DFT results

| Crystal | Case | Method | Remark | Result |
|---|---|---|---|---|
| zincblende SiC | O-vacancy pair (O_C–V_Si), 3C polytype, charge 0, spin 1, about C3v symmetry, nucleus: C with 4 Si at 1.88 to 1.91 Å, 2.98 Å from the atom with the most spin, mean of 6 alike | HSE06 hybrid DFT | - | isotropic HFCC for ¹³C 6.55 MHz; anisotropic ¹³C HFC A_aniso (A∥ = A_iso + 2A_aniso) 1.71 MHz; N↑ − N↓ in the atom's Voronoi cell 0.030 electrons; atomic s spin population ρs (PAW sphere) 0.002 electrons; net p-electron spin within the atom's projector augmented-wave sphere 0.017 electrons |
| α-quartz SiO2(0001) surface with 9.7 geminal OH groups per nm² | etch step (*O)SiF3 + MeOH(g) → *OH + SiF3(OCH3)(g) (MeOH breaking the last Si-O back bond; once the site has reacted with 1 HF), simulation cell of 1.44 nm² | r²SCAN+rVV10 | - | slab HOMO energy vs. vacuum after reaction, with any gas-phase product removed -7.61 eV; lowest unoccupied energy level of the slab relative to vacuum after the reaction step and removal of any gaseous product -1.39 eV; shift in the out-of-plane dipole per cell relative to the pre-step surface (positive toward vacuum, after reaction and loss of any volatile product) 0.47 e Å |
| amorphous phase of In-Ga-Zn-O with 1:3:2 cation stoichiometry | O atom (neighbours Ga at 1.86 Å (which has 4 O), Ga at 1.91 Å (4 O), Zn at 1.98 Å (4 O), Ga at 2.29 Å (6 O); 3.93 Å from the defect) at interstitial H (charge -1; as H on metal; nearest metals In at 1.7 Å, Zn at 1.9 Å, Ga at 2.3 Å, Ga at 2.9 Å and In at 3.3 Å) | r²SCAN ΔSCF | not checked against measurements; a learned potential made the glass; usually not the lowest form at this charge; without the cell's charged background, about 0.2 eV higher per unit of positive charge | XPS chemical shift ΔEb of the O 1s level relative to its mean in the defect-free film 0.08 eV |
| A-type La2O3 | Mg-vacancy pair (Mg_La–V_La), ground-state configuration along the migration path | DFT (PBEsol) | the pair may not be bound; a rival form or path lies close; not checked against measurements | lowest eigenvalue of the elastic dipole tensor in charge state -4, with the Fermi level at the VBM (positive for lattice expansion) -0.8 eV; middle eigenvalue of the elastic dipole tensor, charge state -4, EF at the valence band maximum (positive for lattice expansion) 2.4 eV; P1 in the -4 charge state for EF = Ev (elastic dipole principal values ordered P1 ≥ P2 ≥ P3, positive for dilatation of the crystal) 4.9 eV |
| single Re atom on freestanding pristine graphene | adsorption configuration, supercell of 72 atoms excluding the adatom | r²SCAN+rVV10 | - | work function of the atom-bearing side 4.18 eV |
| uncovered (111) face of iridium | surface Ir atom (bonded to 9 Ir, and to S of the adsorbate; 0.3 Å above the adsorbate-free surface's top heavy atom) beside reacted SF6 (split into F3S (on Ir) and 3 × F (on Ir)), adsorbed at an areal density of 0.98/nm² | r²SCAN on r²SCAN+rVV10 geometries | other products may be lower | Bader charge on Ir in the ground state 0.00 e; Ir Bader charge (core-hole state, incl. hole charge) -0.16 e |
| Ru(0001) with adsorbed Al(CH3)3 | - | r²SCAN+rVV10//rev-vdW-DF2 | the same calculation in rev-vdW-DF2 missed its lab check on binding energies; some starts fell apart, so it may be short-lived | adsorption Gibbs free energy ΔG_ads(T, p) at T = 200 °C and p = 10 Pa, harmonic approximation -0.96 eV; adsorption Gibbs free energy ΔG_ads(T, p) at T = 300 °C and p = 10 Pa, harmonic approximation -0.68 eV; adsorption Gibbs free energy ΔG_ads(T, p) at T = 400 °C and p = 10 Pa, harmonic approximation -0.39 eV |
| [Ga(H2O)6]³⁺(aq) + C5H5N(aq) ⇌ [Ga(C5H5N)(H2O)5]³⁺(aq) + H2O | ligand, in any protonation state: pyridine | ωB97M-V/SMD//B3LYP-D4 with no outer waters | this method missed its lab check; the method's mean absolute error on like measurements is 8.1 log units | log K for binding at 25 °C 3.6; standard Gibbs free energy change for the reaction at 25 °C -20.7 kJ/mol |
| amorphous HfO2 with 6.7 OH per nm² | reaction Hf(MeCp)2Me2 → Hf(MeCp)2Me* + Me* (Hf(MeCp)2Me2 = dimethylbis(methylcyclopentadienyl)hafnium), 1.19 nm² cell | r²SCAN+rVV10 | one patch of a glass that a learned potential made; other bonds change too | dTS(Hf–O) of the bond formed in the reaction 2.35 Å; dTS(C–Hf) of the bond formed in the reaction 2.49 Å; dTS(Hf–C) of the bond cleaved in the reaction 2.71 Å; lower bound on the magnitude of the imaginary vibrational frequency at the transition state 138 cm-1 |
| amorphous phase of In-Ga-Zn-O with 1:1:2 cation stoichiometry | Ga atom (bonded to 4 O; 3.57 Å from the defect) at an O vacancy holding one H (charge -1; as H on metal; the missing O was bonded to 2 Ga and 1 Zn; nearest metals In at 1.8 Å, Zn at 2.1 Å, Ga at 2.7 Å, In at 3.0 Å and Ga at 3.1 Å) | r2SCAN meta-GGA | not checked against measurements; a learned potential made the glass; it may ionize in a larger cell; metals trap two of the electrons, and in HSE06 such forms are almost never as stable as charge +1; without the cell's charged background, about 0.2 eV higher per unit of positive charge; with the core hole its sign may differ | initial-state Ga 1s core-level shift (CLS) from the mean Ga binding energy in the defect-free film 0.11 eV; initial-state Ga 1s core-level binding energy shift relative to the same atom in the defect-free structure 0.08 eV |
| amorphous phase of In-Ga-Zn-O with 1:1:4 cation stoichiometry | Zn atom (bonded to 4 O at 1.95 to 2.04 Å), no defects, quench #4 | r2SCAN meta-GGA | such values missed their lab check; a learned potential made the glass | ⁶⁷Zn quadrupole coupling C_Q (eQV_zz/h) 19.9 MHz; ηQ 0.55 |
| amorphous SiC:H with a hydrogen content of 42 at.% (simulation cell Si40C44H60) | reaction Si-H + HCl → Si-Cl + H2 of one molecule with one Si-H bond, at one 1.48 Å bond picked as typical, with the attacked Si bonded to H at 1.48, C at 1.92, C at 1.93 and C at 2.03 Å, and the leaving H to 1 Si, with the molecule beside it, before it reacts | r²SCAN+rVV10 | the glass is a bond-switching model | net atomic charge on the attacked Si (Bader) 2.58 e; QTAIM charge of the leaving H atom -0.66 e; partial charge (Bader) on the molecule's Cl -0.37 e; Bader charge of the transferred hydrogen 0.32 e |